DFT results

formula & space group & case & theory & magnetic ions' share of the states at the poorer edge of that gap [%] \\
\hline
FeVO$_4$-II & - & - & PBEsol+DMFT at 600 K & 4 \\
Mn$_2$O$_3$ & Cc & double counting: following, kelvin: 600 & PBEsol+DMFT at 600 K & 66 \\
CuMnO$_2$ & C2/m & double counting: following, kelvin: 600 & PBEsol+DMFT at 600 K & 20 \\
Mn$_3$O$_5$ & P2/m & double counting: following, kelvin: 600 & PBEsol+DMFT at 600 K & 46 \\
Ca$_2$FeO$_4$ & C2/m & double counting: following, kelvin: 600 & PBEsol+DMFT at 600 K & 40 \\
Ra$_2$NiRhO$_6$ & Fm$\bar{3}$m & double counting: following, kelvin: 600 & PBEsol+DMFT at 600 K & 25 \\
K$_3$PdO$_3$ & P$\bar{1}$ & double counting: following, kelvin: 600 & PBEsol+DMFT at 600 K & 0.0 \\
Li3Ni2AlO6 & C2/m & double counting: following, kelvin: 600 & PBEsol+DMFT at 600 K & 0.0 \\
tolbachite (CuCl2) & C2/m & double counting: following, kelvin: 600 & PBEsol+DMFT at 600 K & 0.0 \\
KNa$_2$Ni$_3$O$_6$ & C2/m & double counting: following, kelvin: 600 & PBEsol+DMFT at 600 K & 0.0 \\
Sr$_2$CoRuO$_6$ & C2/m & double counting: following, kelvin: 600 & PBEsol+DMFT at 600 K & 7 \\
Ba$_2$FeO$_4$ & Cmce & double counting: following, kelvin: 600 & PBEsol+DMFT at 600 K & 45 \\
Mg$_2$FeO$_4$ & C2/c & double counting: following, kelvin: 600 & PBEsol+DMFT at 600 K & 42 \\
Zn3Fe3O8 & C2/m & double counting: following, kelvin: 600 & PBEsol+DMFT at 600 K & 9 \\
Cs$_2$Ag$_2$CrS$_4$ & P4$_2$/mcm & - & PBEsol+DMFT at 600 K & 48 \\
VCl$_3$ & R$\bar{3}$ & double counting: following, kelvin: 600 & PBEsol+DMFT at 600 K & 81 \\